Calculated properties

formula & case & theory & remark & Ge_Ti defect formation energy with chemical potentials from solid Ge and solid Ti [eV] & energy of the impurity at this site relative to the same kind of site 4.6 Å deep (negative means more stable here) [eV] \\
\hline
one substitutional Ge at a first-layer Ti site on Si/Ti-terminated TiSi$_2$(131) (C54 structure) & axes a < b < c & BEEF-vdW on rescaled rev-vdW-DF2 geometries & the same calculation in rev-vdW-DF2 missed its lab check on pure metals & 1.23 & -2.83 \\